First-principles data

bare Si(100) p(2×2) surface with tilted dimers, surface Si atom (bonded to 3 Si, and to N of the adsorbate; 0.3 Å below the adsorbate-free surface's top heavy atom; one of 2 alike) beside intact adsorbed Ta(NMe2)5, 0.85 nm⁻² coverage by HSE06 ΔSCF on r²SCAN+rVV10 geometries (remark: its lab check passed, but had no case like this; partly dissociated, with a bond stretched by over 18%; at best metastable, as a reacted form is lower) => EB(Si 2p3/2) (adsorbate-free surface E_vac = 0, calibrated to one experimental line) 105.05 eV, XPS chemical shift of Si 2p3/2 from the substrate component 0.76 eV
amorphous SiO2 with 4.1 OH per nm², Si atom (in ClH2OSi; bonded to H, O and Cl, and to O of the surface) of the adsorbed product of the step O-SiHCl2* + H2O → O-SiHCl(OH)* + HCl (earlier: SiHCl3 binds at O-H and loses Cl as HCl), coverage 0.69 per nm² by HSE06 ΔSCF on r²SCAN+rVV10 geometries (remark: its lab check passed, but had no case like this; one small patch, and a learned potential made the glass; the surface is metastable, as it has a lower form; the product may have lower forms) => EB(Si 2p3/2) (adsorbate-free surface E_vac = 0, calibrated to one experimental line) 108.60 eV, XPS chemical shift of Si 2p3/2 from the substrate component -0.31 eV